First-principles data

crystal  space group  case  theory  remark  result  measured
ZrO2  -  neutral O vacancy (on the site with bonds of Zr 2.05, Zr 2.07, Zr 2.16 Å), monoclinic, charge 0  CCSD(T) embedded in RPA+  this method missed its lab check  E_f relative to half a free O2 molecule 6.90 eV  -
CdTe  -  Sb_Te  r2SCAN+rVV10 with HSE06 band edges  further charges may be stable  (0/1-) CTL above the VBM 0.52 eV; (0/1-) CTL below the CBM 1.05 eV  CdTe (F-43m): defect level above the valence band = 0.29 eV (single crystal, for Sb, acceptor, Sb on Te site, high-temperature Hall effect), defect level above the valence band = 0.28 eV (single crystal, for Sb, acceptor, Sb on Te site, Hall effect)
ordered CdTe0.25Se0.75  Pmm2  V_Se, 2g site at (0, 0.26, 0.78)  DD-RSH-CAM  further charges may be stable  (2+/0) CTL above the VBM 1.22 eV; (2+/0) CTL below the CBM 0.48 eV  -
ordered Hg0.5Zn0.5S  P-4m2  V_Hg, under the most favorable growth conditions for the defect  r2SCAN with HSE06 band edges  further charges may be stable  formation energy (EF = Eg/2) 1.49 eV  -
LaSb3O9  Cmcm  N on O's site, site 8f at 0 0.16 0.62, in the growth that favours it most  r2SCAN with HSE06 band edges  -  formation energy (EF = Eg/2) 3.97 eV  -
Ag2CuPSe4 (110)  I-4  top layer Se, then AgCu, from the bulk band edges  hybrid DFT (HSE06)  -  IP 6.46 eV  -
TiNbN2  P4/mmm  dilute Pd solute  DFT (r2SCAN)  it replaces Nb; with a chemical potential of -1.65 eV for the replaced atom  heat of solution with respect to the pure elemental solute 2.22 eV  -
Zr2VFe3  R-3m  (10-11) surface, ending in half a plane of Fe over Zr  DFT (r2SCAN)  -  atom-projected moment m of the Fe atoms closest to the surface 2.59 Bohr magnetons; atom-projected moment m of the Zr atoms closest to the surface 0.60 Bohr magnetons  -
Pb4(CO3)Cl6·H2O  P2_1/m  Cl and O on each other's sites, charge: 0  r2SCAN+rVV10  -  formation energy of a close antisite pair 2.29 eV  -
SrGa2O4  P21/c  neutral Ga vacancy, site 4e at 0.35 0.14 0.57, Ga-rich  DFT (r2SCAN)  -  defect formation energy 8.52 eV  -
rocksalt ThAs (111)  -  top layer As, then Th and, on the other side, top layer Th, then As  r2SCAN+rVV10  -  surface energy γ̄ (mean of top and bottom surfaces) 2.20 J m-2; isotropic part of the mean tensile surface stress 0.1 N/m  -
GaN  -  Mo diffusing interstitially, q=+2, unpaired electrons: 2  DFT (r2SCAN)  -  migration barrier within the (0 0 1) plane 1.31 eV; three-dimensional diffusion barrier (upper limit) 1.66 eV  -
alpha-Mg3As2  -  Al_Mg  r2SCAN with HSE06 band edges  -  (1+/0) CTL above the VBM 2.02 eV; (1+/0) CTL below the CBM 0.03 eV  -
U2Pt2In (201)  P4/mbm  top layer Pt, then U  DFT (r2SCAN)  -  surface energy 1.19 J m-2  -
YSc2N3  P-3m1  C_N, 1b site (0, 0, 0.5)  r2SCAN with HSE06 band edges  -  E_ZPL (hole capture, initial charge -1) 0.47 eV; reorganisation energy λ for hole capture by a centre of charge -1 0.31 eV; mean phonon energy ħω for hole capture at q = -1 51 meV; lower-bound Huang-Rhys factor for capture of a hole by the defect with charge -1 6.2; classical barrier for nonradiative hole capture in charge state -1 0.02 eV  -
SrZr4(AsO4)6  R-3  As_Zr, on the 6c site with fractional coordinates (0, 0, 0.36)  DD-RSH-CAM  -  (1+/1-) CTL above the VBM 4.84 eV; (1+/1-) CTL below the CBM 4.14 eV  -
K2LiAlH6  R-3m  Dy_Li  DD-RSH-CAM  4f levels left out  (2+/1+) CTL above the VBM 2.91 eV; (2+/1+) CTL below the CBM 2.25 eV; (1+/0) CTL above the VBM 3.77 eV; (1+/0) CTL below the CBM 1.39 eV; (0/1-) CTL above the VBM 4.99 eV; (0/1-) CTL below the CBM 0.17 eV  -
EuIrAl4Si2 (100)  P4/mmm  top layer EuIrAl2, then Al2Si2 and, on the other side, top layer Al2Si2, then EuIrAl2  DFT (r2SCAN)  -  surface energy γ̄ (mean of top and bottom surfaces) 1.25 J m-2; isotropic part of the mean tensile surface stress 2.1 N/m  -
SrAu2In2  Pnma  neutral V_Au, 4c position, (x, y, z) = (0.41, 0.25, 0.48), gold-rich environment  DFT (r2SCAN)  -  unrelaxed defect formation energy 1.24 eV  -
monoclinic SiP2O7 (110)  P2_1/c  top layer O, then a half-occupied layer of O, O, PO, PO, a half-occupied layer of O and O  DFT (r2SCAN)  -  change in distance of the outermost O atoms from the slab midplane on relaxation 0.00 angstrom  -
BeCN2 (110)  I-42d  top layer N, then BeC, from the bulk band edges  hybrid DFT (HSE06)  -  IP 7.63 eV  -
BaGe5 (011)  Imma  top layer Ge, then Ge and Ge  DFT (r2SCAN)  -  WF 4.04 eV  -
4H-SiC  P6_3mc  vanadium at the C position, at (0, 0, 0.19), Wyckoff 2a  r2SCAN with HSE06 band edges  -  ZPL (e⁻ capture at q = +2) 1.81 eV; Franck–Condon relaxation energy on electron trapping by the +2 charge state 0.43 eV; mean phonon energy Eph for capture of an electron by the +2 charge state 64 meV; lower-bound Huang-Rhys factor for capture of an electron by the defect with charge +2 6.7; classical electron capture barrier ΔEb (initial charge +2) 1.12 eV; luminescence peak if a centre of charge +2 captures an electron radiatively 1.38 eV  -
MgGa2F6 (010)  C2/c  top layer 2 F, then 2 F and Mg  DFT (r2SCAN)  -  directionally averaged tensile surface stress -0.3 N/m  -